DFT results

When Al₇P₃As₄ [C2, monoclinic] is calculated with PET-OMat-S (machine-learned potential), the volume per atom is 22.3 Å^3/atom. We ran PET-OMat-S+D3(BJ) (machine-learned potential) on bismuth on the titanium site in TiSnF₈ [Cmmm, orthorhombic] (sublattice concentration 1/4) and found that its substitution energy is 6.94 eV. We ran r2SCAN+D3(BJ) on cadmium on the antimony site (site 1 of 2) in Bi₂Sb₂STe₅ [Cm, monoclinic] (sublattice concentration 1/6) and found that its length of lattice vector a is 7.386 angstrom, its unit cell dimension b is 4.266 angstrom, its lattice parameter c is 20.33 angstrom, its mean distance between the dopant and its 6 nearest neighbours is 3.058 angstrom and its volume change per atom is -1.164 %. When the (010) facet of Mg₃Zn₃SSe₅ [Cm, monoclinic] (t_film = 12.3 Å) is calculated with GGA-PBE, the electron affinity (EA) is 3.87 eV.